Computed values

According to HSE12, Lu₂BiAsO₈ (C2) ((001)-plane biaxial strain: +2.4%) (remark: doubtful: the cells may differ in a second way, such as a distortion that only some of them made, so their differences needn't come from the stated change) has a computed minimum direct energy gap of 3.519 eV.
According to MS2, ordered Ga₀.₅Al₀.₅P₀.₅Sb₀.₅ (P4̄m2) (P = 1.5 GPa) has a computed minimum direct energy gap of 0.737 eV.
According to HSE, ordered ZrS₁.₅Se₀.₅ (Pm) has a computed minimum direct energy gap of 1.654 eV and a hole effective mass mh* harmonically averaged over directions of 0.730 m0.
At the MVS level, ZrSi₃C₄ (Amm2) shows a computed minimum direct energy gap of 2.054 eV.
At the GGA-PBEsol level, ordered ZnSiP₀.₅As₁.₅ (C2) shows a computed minimum direct energy gap of 1.030 eV.
According to HSE, AgPO3 (C2/m) (on the lattice of AgAsO3) has a computed minimum direct energy gap of 2.229 eV.
At the HSE level, In6GaP7 (R3m) (on the lattice of In6GaAs7) shows a computed minimum direct energy gap of 0.719 eV.
According to HLE17, Pb₅CdS₅Se (P3m1) (-1% axial strain in the [0001] direction) has a computed minimum direct energy gap of 1.316 eV.
At the BEEF-vdW level, K₂InLiTeSe (I2₁2₁2₁) shows a computed minimum direct energy gap of 0.514 eV.
At the LC-ωPBE level, ordered HgSe₀.₂Te₀.₈ (R3m) shows a computed minimum direct energy gap of 3.795 eV.
According to r²SCAN, CuBiOTe (P4/nmm) (+1.5% axial strain in the [100] direction) (remark: doubtful: the gap is so narrow that the bands may be crossed or inverted) has a computed minimum direct energy gap of 0.206 eV.
At the r²SCAN level, Sr2PbS3 (P-3m1) shows a computed minimum direct energy gap of 2.449 eV.